r2SCAN meta-GGA predicts that K3W4O12 (space group P4/mmm, No. 123) has a volume of 12.4 Å³ per atom. r2SCAN+U gives Cd2FeO4 (space group P21/c) an energy of formation of -1.32 eV per atom. HSE06 hybrid DFT predicts that ScAsO4 (space group P2/c, No. 13) has a calculated least direct gap of 5.00 eV. When FeOF (rutile, P42/mnm) is measured, the density is 4.53 g/cm³ (directly observed density). r2SCAN+rVV10 gives FeOF (space group Pca21, No. 29) a density of 4.72 g/cm³, an energy above competing phases of -8 meV/atom and a cohesive energy of 5.03 eV/atom. r2SCAN meta-GGA gives double perovskite Ca2NiWO6 an energy of formation of -2.63 eV per atom. r2SCAN meta-GGA gives MgH2 (space group Pn-3m) a net moment of 0.00 μB per atom. r2SCAN meta-GGA predicts that A-site-ordered perovskite BaLaCo2O6 (space group P4/mmm) has a density of 7.02 g/cm³, an energy above competing phases of 74 meV/atom, a cohesive energy of 5.47 eV/atom and a states at Fermi level of 0.39 per eV per atom. r2SCAN meta-GGA gives Lu6Ni2In (space group Immm) a density of 10.16 g/cm³, an energy above competing phases of -9 meV/atom, a cohesive energy of 4.57 eV/atom and a states at Fermi level of 0.80 per eV per atom.